Computed values

Task: estimate the HSE result for Hf_Ga (4-fold site) in Ga2Ca2O5 in Ima2, orthorhombic (1 in 8).
Answer: substitution energy -1.0 eV

Task: estimate the r2SCAN+rVV10 result for the (001) CuCo4Se8 surface in F-43m, cubic (4.9 Å film) (remark: doubtful: it includes the strain energy of another functional's geometry).
Answer: surface energy 0.6 J/m2

Q: What does GGA-PBEsol give for the (010) Zn4HgS3Te2 surface in Cm, monoclinic (8.1 Å film)?
A: The computed smallest direct gap is 1.762 eV.

Q: What does mBEEF give for the (100) WTa8 surface in I4/mmm, tetragonal (19.6 Å film)?
A: The density of states within about 0.2 eV of the Fermi level is 0.997 states/eV per atom.

Q: What does HSE06+D3(BJ) give for As substituting for Se (site 2 of 3) in Hf4S3Se3Te2 in Cm (1 in 6)?
A: The density of states within about 0.4 eV of the Fermi level is 0.107 states/eV per atom.

Q: What does GGA-PBEsol give for the (010) Rh6MnCr5 surface in Cmmm, orthorhombic (16.9 Å film) (remark: not the ground state; doubtful)?
A: The surface energy is 2.9 J/m2.

Task: estimate the MACE-MPA-0 (machine-learned potential) result for TiV5Pd3 in Fmm2 (remark: doubtful: it relaxed to a cell whose proportions differ from the given one's by over 8%).
Answer: shear modulus (Hill average) 42.07 GPa, Young's modulus (Hill average) 115.2 GPa, highest zone-centre vibration of the computed cell 264.9 cm⁻¹, energy of mixing from Ti2Pd and V2Pd in the I4/mmm structure 17.22 meV/atom, Poisson's ratio (Hill average) 0.369 and longitudinal speed of sound in a polycrystal 5.058 km/s

Task: estimate the HSE result for Co_Fe (3-fold site) in Fe5B2Si in I4/mcm, tetragonal (1 in 20).
Answer: density of states within about 0.4 eV of the Fermi level 0.281 states/eV per atom, spin polarisation near the Fermi level -31.94 %, net spin moment of the cell 49.34 μB and largest spin moment on one atom 2.877 μB

Task: estimate the PET-OMat-S (machine-learned potential) result for the (11-20) Li6NCl3 surface in P-3m1, trigonal (3.6 Å film).
Answer: surface energy 0.3 J/m2

Task: estimate the HSE result for the (110) SnCuAg surface in F-43m, cubic (8.6 Å film).
Answer: computed band gap 0.0 eV

Q: What does GGA-PBEsol give for the (110) surface of InAlAsSb in Pmn21 (3.7 Å film)?
A: The ionization energy is 5.2 eV.

Q: What does MS0 give for Ga6PAs5 in C2, monoclinic?
A: The mean electron effective mass is 0.06 m_e.

Task: estimate the LDA result for neutral V_Te in Ag3RbTe2 in P-3m1, trigonal (36-atom cell, from the pure elements) (remark: doubtful: it includes the strain energy of another functional's geometry).
Answer: formation energy 2.2 eV

Task: estimate the r²SCAN result for Ni_Mo in MoTaN in P4/nmm, tetragonal (1 in 8).
Answer: density of states within about 0.4 eV of the Fermi level 0.406 states/eV per atom

Q: What does BLYP give for Co_Ir in In9Ir2Ba in P6/mmm, hexagonal (1 in 4)?
A: The density of states within about 0.4 eV of the Fermi level is 0.304 states/eV per atom.

Task: estimate the PET-MAD-S 1.6 (machine-learned potential) result for Ca3Ag6SnSi5 in Fmm2.
Answer: bulk modulus 75 GPa

Task: estimate the HSE result for a (001) film of VCuAl (about 8 Å thick, with Ag for the outermost Cu).
Answer: work function 4.5 eV

Task: estimate the LDA result for Sn_P (next to 3 Al and 1 Ga) in Al3Ga5N6P2 in Cm, monoclinic (1 in 4).
Answer: density of states within about 0.4 eV of the Fermi level 0.054 states/eV per atom

Q: What does HSE give for the (101) Ga2Ca3O6 surface in I4/mmm, tetragonal (7.4 Å film)?
A: The computed band gap is 3.5 eV.

Q: What does mBEEF give for neutral Pd_Pt in Cu3Pd4Pt in Pmma, orthorhombic (32-atom cell)?
A: The density of states within about 0.4 eV of the Fermi level is 0.854 states/eV per atom.

Q: What does HSE give for the (10-10) Au5Ta surface in P-62m, hexagonal (8.5 Å film)?
A: The computed band gap is 0.0 eV.

Task: estimate the LDA result for Hf_Cu in Cu2MgSiS4 in Pmn21, orthorhombic (1 in 8).
Answer: net spin moment of the cell 1 μB

Q: What does r²SCAN give for the (100) CdMg2Se2Te surface in Cmc21, orthorhombic (19.6 Å film)?
A: The surface energy is 0.5 J/m2.

Q: What does r²SCAN give for LiFeSn2O6 in R3?
A: The hole mass (harmonic mean over directions) is 1.975 m_e and the largest spin moment on one atom is 4.097 μB.